crystal & symmetry & system & functional & remark & workfunction [eV] \\
\hline
ThCrS$_3$(100) & Pnma, orthorhombic & film thickness 14.2 Å & PBEsol & not the ground state & 4.44 \\
ZnSn$_4$(010) & Ccce, orthorhombic & film thickness 11.8 Å & WC & - & 3.79 \\
WSe2 & - & In substituting for W in a sheet, 1 in 12 & PBEsol & doubtful & 4.85 \\
Ru$_5$Pt$_4$(001) & I4/mmm, tetragonal & film thickness 7.6 Å & mBEEF & - & 5.37 \\
Cu2InSeS2 & Cc & (010) surface, 17.4 Å film & r2SCAN+D3(BJ)-ATM & - & 5.62 \\
SnSeTe(010) & Pnma, orthorhombic & film thickness 4.0 Å & rev-vdW-DF2 & - & 5.31 \\
Y2Ni2Te & P-6m2 & (11-20) surface, 8.0 Å film & r2SCAN & - & 3.66 \\
Mg$_3$YCu$_3$(0001) & P6$_3$/m, hexagonal & film thickness 6.5 Å & PBEsol & - & 3.70 \\
TaMo(110) & I4/mmm, tetragonal & film thickness 4.8 Å & HSE06 & - & 3.56 \\
Ag2RhCl6 & R-3 & sheet, 2 layers & LDA & doubtful & 6.85 \\
CoPdGe$_2$Si$_2$(11$\bar{2}$0) & R3m, rhombohedral & film thickness 5.9 Å & vdW-DF-cx & - & 4.70 \\
Pb$_2$CdO$_2$I$_2$ & - & F substituting for O in a sheet, site fraction 1/10 & HSE06 & doubtful & 2.74 \\
YNi$_2$In(11$\bar{2}$0) & R$\bar{3}$m, rhombohedral & film thickness 4.4 Å & PBEsol & - & 3.12 \\
Ba$_2$SrZn$_2$Ga$_2$(11$\bar{2}$0) & R$\bar{3}$m, rhombohedral & film thickness 9.0 Å & optB88-vdW & - & 2.92 \\
Ta$_4$Ru$_5$Zn(110) & P4/mmm, tetragonal & film thickness 4.5 Å & r2SCAN & - & 4.56 \\
SrZn$_3$(100) & Pmmn, orthorhombic & film thickness 8.6 Å & r2SCAN & - & 3.31 \\
Ti$_2$Pt$_3$Zn(100) & C2/m, monoclinic & film thickness 12.3 Å & PBEsol & - & 4.19 \\
BaSn$_2$Ge$_2$(100) & I4/mmm, tetragonal & film thickness 9.8 Å & LDA & - & 3.70 \\
ScCoC$_2$(100) & P4/nmm, tetragonal & film thickness 15.0 Å & r2SCAN & - & 3.93 \\
TiPd$_2$Sn & - & (110) slab, ~9 Å thick, outermost Pd replaced by Ni & MVS & - & 4.46 \\
W$_3$Cr$_2$(101) & P4/mmm, tetragonal & film thickness 11.9 Å & PBEsol & - & 4.26 \\
In$_4$PAs$_2$Sb(100) & I$\bar{4}$2m, tetragonal & film thickness 12.3 Å & HSE06 & doubtful & 4.57 \\
Ga5Al7 & C2/m & (100) surface, 6.6 Å film & PBEsol & - & 4.34 \\
Ga$_3$AlBAs$_5$(100) & Imm2, orthorhombic & film thickness 5.8 Å & HSE06 & doubtful: the k-mesh, or the interpolation on it, may be too coarse & 5.15 \\
Y$_4$ScS$_4$(100) & I4/m, tetragonal & film thickness 8.4 Å & r2SCAN+SOC & - & 2.35 \\
Mg$_2$Rh$_2$Si(100) & P4/mbm, tetragonal & film thickness 6.1 Å & PBEsol & - & 3.84 \\
Hf6AlAs2 & P-62m & (10-10) surface, 6.3 Å film & PBEsol & - & 3.86 \\
Sr$_2$LaAg$_6$(10$\bar{1}$0) & P6/mmm, hexagonal & film thickness 14.2 Å & PBEsol & - & 3.28 \\
Ag2Sn & I4/mmm & (100) surface, 3.6 Å film & PBEsol+D3 & - & 4.25 \\
PdCu$_5$(100) & Cmmm, orthorhombic & film thickness 7.3 Å & r2SCAN+SOC & - & 4.66 \\
ThSb & Pm-3m & (110) surface, 16.2 Å film & PBEsol & - & 3.62 \\
SrSnS$_2$(100) & Pmn2$_1$, orthorhombic & film thickness 6.2 Å & PBEsol & doubtful & 3.40 \\